Calculated properties

## clean surface of InGaZnO$_{4}$ in the amorphous phase, Zn atom (bonded to 2 C, and to O and Zn of the surface) of intact adsorbed ZnEt2, coverage = 0.86/nm2
r2SCAN+rVV10 results
remark: one small patch, and a learned potential made the glass; at best metastable, as a reacted form is lower
minimum Zn–C bond length: 1.95 Å
longest Zn–C bond: 2.11 Å
d(Zn–O_surf): 2.08 Å
d(Zn–Zn) to the surface: 2.61 Å
height z (z = 0 at the top heavy atom of the adsorbate-free surface): 0.5 Å

## pristine molybdenum (110) substrate, Zn atom (bonded to 2 C, and to 4 Mo of the surface) of intact adsorbed ZnEt2, coverage = 0.89/nm2
r2SCAN+rVV10 results
remark: at best metastable, as a reacted form is lower
minimum Zn–C bond length: 1.98 Å
longest Zn–C bond: 2.21 Å
shortest Zn(adsorbate)–Mo(surface) bond length: 2.58 Å
d$_{max}$(Zn–Mo) to the surface: 3.10 Å
height z (z = 0 at the top heavy atom of the adsorbate-free surface): 2.1 Å